Calculated properties

crystal, space group, system, theory, remark, result
180° domain wall on (010) in polar orthorhombic (Pca21) HfO₂, -, "with the tetragonal pattern reversed and the polar layers in register, which is locally Pbca, strained across the polar axis by 0% along a and -3% along b", r²SCAN+rVV10, not checked against measurements, "Eb for whole-wall migration by one step, oxygen staying within its cation tetrahedron 655.5 mJ/m²; E_crit for rigid DW motion (0 K, O remaining in its cation tetrahedron) 37 MV/cm; ΔP across the domain wall with O confined to its cation tetrahedron 118.8 μC/cm2"
LaF3(0001), -, "reaction La(OH)2* + F* + H2O(g) → La(OH)3* + HF(g) at a top La atom (originally bonded to 9 F), 1.33 nm² cell", r²SCAN+rVV10, not checked against measurements, ΔE_uptake of the ligand 0.74 eV
h-BN, P6₃/mmc, "C–Mg defect pair (C_{B}–Mg_{B}), at the measured lattice, charge +1, C1 symmetry, local vibrational mode: the only one, mainly a stretch of N-C", r2SCAN meta-GGA, may lie within the host's longitudinal optical band, harmonic vibrational frequency 1582 cm⁻¹; ν̃_harm (¹⁴N → ¹⁵N at an N 1.31 Å from the defect C) 1569 cm⁻¹
β-Ga2O3, C2/m, "Al on Ga's site next to Si on Ga's site, charge +1, at a 6-fold site of Ga and a 4-fold site of Ga, Cs symmetry, local vibrational mode: the highest of 4, mainly a stretch of O-Si", r2SCAN meta-GGA, "its lab check passed, but had no case like this", harmonic vibrational frequency 892 cm⁻¹; harmonic frequency with the defect's ²⁸Si replaced by ³⁰Si 882 cm⁻¹; harmonic frequency ω with an O atom 1.65 Å away from the defect's Si labeled as ¹⁸O instead of ¹⁶O 874 cm⁻¹
"1T-TiS₂ monolayer, free-standing, with adjacent upper-face and lower-face S vacancies at minimum separation and one Cd atom", -, at the transition state for passing through, r²SCAN+rVV10, -, "atom–sheet distance, measured from the sheet's mid-plane 0.00 angstrom; Bader charge of Cd 0.36 e; d_min(Cd–Ti) 2.58 angstrom; energy required to deform the sheet 0.90 eV"
bare Ge(100) slab with p(2×2) dimer buckling, -, "C atom (bonded to 2 H and 2 C; one of 2 alike) of intact adsorbed BuSH, coverage 0.78 per nm²", PBEsol ΔSCF on r²SCAN+rVV10 geometries, "its lab check passed, but had no case like this", "C 1s binding energy (referenced to the vacuum level of the adsorbate-free surface, calibrated to one measured line) 289.96 eV"
alpha-quartz GeO2, P3121, "Al on Ge's site next to N on O's site, in its lowest form at each charge", HSE06 hybrid DFT, the supercell may bias an open shell's anisotropy; not checked against measurements, "strain derivative of the formation energy in charge state 0 under tensile biaxial strain in the (001) plane -40 meV/%; dE_f/dε for uniaxial stress ∥ [100] (ε > 0 in tension, q = 0, min. over orientations) -32 meV/%; rate of change of the formation energy with uniaxial-stress tensile strain along [100], q = 0, highest value over orientations 9 meV/%"
"SrTiO₃ in the perovskite structure with 1 Ba and 1 Hf substituting for Sr and Ti, respectively, per 8 f.u.", -, "one quasi-random cell, stress-free, space group R3, pseudocubic axes a ≤ b ≤ c", r²SCAN+rVV10, not checked against measurements; omits the quantum motion that keeps real SrTiO3 non-polar; includes local shifts around the defects, avg. Ti polar shift ∥ a 0.068 angstrom; mean Ti polar displacement ⟨ub⟩ 0.068 angstrom; average polar displacement of Ti along c 0.068 angstrom
β-Si3N4(0001) with 6.0 OH and 6.0 NH per nm², -, "etch step (*N)2SiF2 + HF(g) → (*N)SiF3 + *NH (HF breaking the Si-N back bond; once the site has reacted with 1 HF; the site also has a dative bond to *NH2), 1.50 nm² cell", rev-vdW-DF2//r²SCAN+rVV10, "not checked against measurements; the surface is metastable, as it has a lower form", energy change on adsorption of the intact reactant (negative if bound) -0.68 eV; E_rxn (product minus isolated reactants) -0.84 eV
Ru(CH2CHCHCH2)(PhEt) adsorbed on Ru(0001) precovered with 7.5 H per nm², -, "1.59 nm² cell, PhEt: ethylbenzene", rev-vdW-DF2, a bond is so stretched that an adsorbate may be little more than its pieces, maximum Ru–C bond distance in the adsorbate 2.22 angstrom
2-atom Fe cluster on the bare GaAs(110) surface, -, unreacted with the surface, r²SCAN+rVV10, this method missed its lab check; an atom lies within the surface; rests on an intact structure that is metastable against reacting with the surface; the flat form isn't level, "heaped or upright form energy, taken relative to the flat-lying form 0.21 eV"
"C_S + C_S defect pair, side by side in one S plane, in free-standing 1L 2H-WS₂", -, -, HSE06 hybrid DFT, -, lowest-energy charge state for a mid-gap Fermi level 0.00 e; most positive thermodynamically stable charge 0.00 e; most negative stable charge state -1 e
alpha-Al2O3, R-3c, "Ga on Al's site next to Zr on Al's site, charge 0, spin 1/2, about C1 symmetry", HSE06 hybrid DFT, this charge is never the stable one, total aluminum spin population 0.03 electrons; total gallium spin population 0.00 electrons; total oxygen spin population 0.26 electrons; total zirconium spin population 0.70 electrons
amorphous indium zinc oxide with an atomic In:Zn ratio of 1:1, -, "O atom (bonded to 1 In and 2 Zn; 2.63 Å from the defect) at an O vacancy with one H 2.2 Å away (charge -1; as H on metal; the missing O was bonded to 2 In and 1 Zn; the metals nearest to the vacant site are In at 1.6 Å, In at 1.8 Å, Zn at 2.3 Å, In at 3.2 Å and In at 3.3 Å)", r2SCAN meta-GGA, "such values missed their lab check; a learned potential made the glass; the structure isn't a minimum in HSE06; it may ionize in a larger cell; metals trap two of the electrons, and in HSE06 such forms are almost never as stable as charge +1", ¹⁷O quadrupole coupling constant (C_Q) 3.90 MHz; quadrupolar asymmetry parameter ηQ 0.25
gaseous RuS3, -, name: ruthenium trisulfide, binary-encounter-Bethe (BEB) theory on G0W0 levels//ωB97X-D3(BJ), not checked against measurements, total ionisation cross section σ_ion for 10 eV electrons 0.162 Å²; total ionisation cross section σ_ion for 12 eV electrons 1.47 Å²; total ionisation cross section σ_ion for 15 eV electrons 4.28 Å²; total ionisation cross section σ_ion for 20 eV electrons 8.30 Å²; total ionisation cross section σ_ion for 30 eV electrons 13.3 Å²; total ionisation cross section σ_ion for 50 eV electrons 16.5 Å²
a free-standing (101) film of 8 cation layers cut from tetragonal (P42/nmc) ZrO2, -, "indexed on a 3.6 × 3.6 × 5.2 Å cell, with 4 × (O replaced by 2 F) on each face per 45 Å² cell", PBEsol on r²SCAN+rVV10 geometries, not checked against measurements; it may have no barrier to the lower form; only metastable, absolute electrostatic potential energy difference between the vacuum regions on either side of the slab 0.78 eV
amorphous InGaZnO4 of low density (5.24 g/cm³), -, "O vacancy with one H 2.5 Å away (charge 0; as H on metal; the missing O was bonded to 1 In, 1 Ga and 1 Zn; the metals nearest to the vacant site are In at 2.0 Å, Zn at 2.2 Å, In at 2.6 Å, Ga at 3.1 Å and Zn at 3.1 Å)", r2SCAN meta-GGA, not checked against measurements; a learned potential made the glass; this form is never the stable one in HSE06, "standard deviation of the full EPR spectrum due to In, Ga and H hyperfine splittings 424.3 mT; root-mean-square width of the entire electron spin resonance spectrum arising from indium, gallium and hydrogen hyperfine interactions (neglecting the nucleus that broadens it most) 7.7 mT; fractional spin participation ratio in a supercell of approximately 170 atoms 0.030"
adsorbate-free Rh(111) surface, -, "ordered monolayer of the thiol C2H6S (R-SH → RS* + ½ H2, R = ethyl), 5.36 molecules per nm², 1 per cell", r²SCAN+rVV10 on rev-vdW-DF2 geometries, this kind of calculation missed its lab check; such changes were mostly too negative, work function change upon coating -1.82 eV
"hydroxylated MgO(111), with 13.1 bridging OH per nm²", -, "reaction O-H* + Ti(NMe2)4 → O-Ti(NMe2)3* + HNMe2 (first ligand exchange), 0.91 nm² cell", RPBE//r²SCAN+rVV10, not checked against measurements, "energy change on reactant adsorption (adsorbed minus separated) 0.66 eV; reaction energy after byproduct desorption, relative to the separated reactants 0.44 eV; overall reaction energy at the most favourable site found (isolated reactants → isolated products) 0.73 eV; pre-desorption reaction energy E_rxn (vs. separated reactants) 1.72 eV; desorption energy of the gas-phase product -1.28 eV"
"thermal ALD of Ir on Ir(111) from Ir(C2H4)2Cp, then chd", -, "doses: 10 Pa for 2 s then 100 Pa for 10 s, with 5 s purges, chd: 1,3-cyclohexadiene", a mean-field microkinetic model on r²SCAN+rVV10//rev-vdW-DF2 (worse than guessing on published processes), "this model missed its lab check; the model has no sink for the precursor's carbon, so any that stays limits growth; no growth of Ir; that may be false, as this functional puts deposition too far uphill", net Ir GPC at 200 °C 0.031 atoms/nm²
amorphous gallium zinc oxide with an atomic Ga:Zn ratio of 2:1, -, "O atom (neighbours Ga at 1.80 Å (which has 4 O), Zn at 1.91 Å (4 O), Ga at 1.99 Å (5 O)), defect-free, quenched sample 3, 1 eV broadening, energy scale calibrated to ZnO's measured peak", LAK with a full core hole on r²SCAN geometries, such values missed their lab check; a learned potential made the glass, onset energy of the oxygen K-edge NEXAFS spectrum at the 0.25 Mb level 531.89 eV; centre of gravity of the oxygen K-edge X-ray absorption spectrum over 528–548 eV 538.89 eV; O K-edge XAS peak position (1st of 4 peaks) 534.1 eV; O K-edge NEXAFS peak energy (2nd peak out of 4) 536.4 eV; O K-edge absorption peak energy (3rd of 4 peaks) 539.6 eV; photon energy of the 4th of 4 absorption maxima at the oxygen K edge 543.8 eV
clean wz-ZnO(10-10) surface, -, "surface O atom (bonded to 3 Zn, and to Si of the adsorbate; 0.2 Å above the adsorbate-free surface's top heavy atom) beside reacted SiMe3Cl (split into C3H9Si (on O) and Cl (on Zn)), coverage 0.75 per nm²", PBEsol ΔSCF on r²SCAN+rVV10 geometries, "its lab check passed, but had no case like this; other products may be lower", "O 1s binding energy (referenced to the vacuum level of the adsorbate-free surface, calibrated to one measured line) 536.64 eV; EB(O 1s) − EB(substrate O 1s) 1.03 eV"
gaseous Al(OiPr)2, -, name: diisopropoxoaluminium, binary-encounter-Bethe (BEB) theory on G0W0 levels//ωB97X-D3(BJ), not checked against measurements, total ionisation cross section σ_ion for 10 eV electrons 0.253 Å²; total ionisation cross section σ_ion for 12 eV electrons 0.986 Å²; total ionisation cross section σ_ion for 15 eV electrons 3.21 Å²; total ionisation cross section σ_ion for 20 eV electrons 8.54 Å²; total ionisation cross section σ_ion for 30 eV electrons 16.3 Å²; total ionisation cross section σ_ion for 50 eV electrons 22.7 Å²
gas-phase ligand exchange NiCp(NO) + AlH3 → NiH(NO) + AlH2Cp, -, -, transition-state theory with Eckart tunneling on PBE0-D3(BJ)//ωB97X-D3(BJ), "not checked against measurements; in ωB97M-V at 300 °C it's limited by the products' separation, so only an upper bound; spin-contaminated; overstated, as the saddle lies below the reactants", "log10 rate constant (cm3 molecule-1 s-1, 100 °C, high-P limit) -23.4; log10 rate constant (cm3 molecule-1 s-1, 200 °C, high-P limit) -19.8; log10 rate constant (cm3 molecule-1 s-1, 300 °C, high-P limit) -17.4; log10 rate constant (cm3 molecule-1 s-1, 400 °C, high-P limit) -15.7"
C-type Y₂O₃, -, "Ge-on-Y substitution (Ge_{Y}), on the Y site with 6 O neighbours at a mean 2.28 Å, net spin 0 μB at charge +1 and 1 μB at charge 0", HISS, one charge is never the lowest (negative U), "generalized coordinate change ΔQ, charge states +1/0 5.09 amu^½ Å; maximum displacement of any atom between the q = +1 and q = 0 geometries 0.92 angstrom"
reaction [Hf(HPO₄)(H₂O)₆]²⁺ ⇌ [Hf(HPO₄)(OH)(H₂O)₄]⁺ + H₂O + H⁺ in aqueous solution, -, "ligand, in any protonation state: phosphate", r²SCAN-D4/SMD//B3LYP-D4 with no outer waters and a literature proton hydration energy, the same calculation in ωB97M-V/SMD missed its lab check; the method's mean absolute error on like measurements is 4.0 log units, acid dissociation exponent at 25 °C -3.8
hexagonal Si, P6₃/mmc, "cleavage along the (0001) plane, hexagonal-diamond structure, cut between atomic planes 2.37 Å apart", r2SCAN meta-GGA, -, traction at a rigid opening displacement of 0.15 Å 12.7 GPa; traction at a rigid opening displacement of 0.3 Å 19.2 GPa; traction at a rigid opening displacement of 0.45 Å 22.1 GPa; traction at a rigid opening displacement of 0.6 Å 22.9 GPa; traction at a rigid opening displacement of 0.8 Å 22.0 GPa; traction at a rigid opening displacement of 1.05 Å 19.6 GPa
tetragonal HfSiO₄, I4₁/amd, "F–vacancy defect pair (F_{O}–V_{O}), charge 0, spin 1/2, about Cs symmetry, nucleus: Hf with 1 F at 2.06 Å and 7 O at 2.07 to 2.29 Å, 4.36 Å from the atom with the most spin", HSE06 hybrid DFT, "hardly checked against measurements for such a metal; this charge is never the stable one; the orbital term is left out, and may be large; the isotropic part lacks core polarization", ¹⁷⁷Hf HFC principal value Aii (lowest in magnitude) 16.5 MHz; ¹⁷⁷Hf principal hyperfine coupling constant (middle by magnitude) 16.7 MHz; principal component of A(¹⁷⁷Hf) with the largest absolute value 19.9 MHz
gas-phase dissociative electron attachment e⁻ + P(NEtMe)2(OH) → P(NEtMe)(OH) + NEtMe⁻, -, -, ωB97M-V//ωB97X-D3(BJ), not checked against measurements, 0 K thermochemical limit for the reaction 2.51 eV
gas-phase protolysis SiH(N(CH3)2)3 + HBr → SiHBr(N(CH3)2)2 + HN(CH3)2, -, -, r²SCAN-D4//ωB97X-D3(BJ), -, reaction enthalpy ΔHr (298 K) -38.9 kJ mol⁻¹
the gas-phase protolysis SiH2I2 + HN(CH3)2 → SiH2IN(CH3)2 + HI, -, -, collision-limit rate theory on CCSD(T)//ωB97X-D3(BJ), "the same calculation in ωB97M-V missed its lab check on rates; no saddle was found, and the real rate may be far lower", base-10 logarithm of an upper limit to the limiting high-pressure rate constant k∞ in cm³ molecule⁻¹ s⁻¹ at 100 °C -11.0; base-10 logarithm of an upper limit to the limiting high-pressure rate constant k∞ in cm³ molecule⁻¹ s⁻¹ at 200 °C -10.9; base-10 logarithm of an upper limit to the limiting high-pressure rate constant k∞ in cm³ molecule⁻¹ s⁻¹ at 300 °C -10.8; base-10 logarithm of an upper limit to the limiting high-pressure rate constant k∞ in cm³ molecule⁻¹ s⁻¹ at 400 °C -10.7
Ruddlesden-Popper Sr₅Ti₄O₁₃ with 2 Sr replaced by K and 2 Ti replaced by Ta per 2 formula units, -, "lowest arrangement found, stress-free, space group C2, the ideal Ruddlesden-Popper cell's axes a ≤ b", GGA-PBEsol, not checked against measurements; includes local shifts around the defects, avg. Ti polar shift ∥ a 0.000 angstrom; mean Ti polar displacement ⟨ub⟩ 0.000 angstrom; average polar displacement of Ti along c 0.007 angstrom